Computed values

When Mn2AlO6 (#136) is calculated with r2SCAN meta-GGA, the formation enthalpy is -2.18 eV per atom.
We ran DD-r2SCANH with spin-orbit coupling on CuAlSnS4 (#82) and found that its excess of the smallest direct bandgap over the fundamental bandgap at the DD-r2SCANH level is 0.00 eV.
We ran HSE06 hybrid DFT on BaSm2O4 (#62) and found that its ρ is 7.21 g/cm3 and its energy relative to the most stable decomposition products is -13 meV/atom.
We ran r2SCAN meta-GGA on PbSc3Ti4NbO16 (P-1) and found that its ρ is 4.46 g/cm3, its energy relative to the most stable decomposition products is 50 meV/atom and its cohesive energy (E_coh) is 6.66 eV per atom.
We ran r2SCAN meta-GGA on a neutral Cd vacancy in Cd5ZnO6 (C2/m) and found that its total magnetic moment difference (cell with one vacancy minus perfect cell) is 0.00 μ_B.
When Ac2FeGaO6 (#155) is calculated with r2SCAN meta-GGA, the maximum on-site magnetic moment is 3.83 μ_B, the saturation magnetic polarisation Js is 0.00 T and the energy advantage of parallel spin alignment over the best alternative arrangement is -191 meV per magnetic atom.
We ran r2SCAN meta-GGA on TaCo3 (R-3m) and found that its formation enthalpy is -0.08 eV per atom.
We ran HSE06 hybrid DFT on SrMgGe (#62) and found that its calculated band-gap energy is 0.39 eV.
We ran r2SCAN meta-GGA on LaCuGeO (P4/nmm) and found that its volume per atom is 18.1 Å³/atom.
We ran r2SCAN meta-GGA on KCa6O6(O2) (#11) and found that its formation enthalpy is -2.72 eV per atom.
When Zr2TaPbC2 (#194) is calculated with r2SCAN meta-GGA, the formation enthalpy is -0.76 eV per atom.
We ran r2SCAN meta-GGA on W8ZnSi (#129) and found that its K0 is 282 GPa.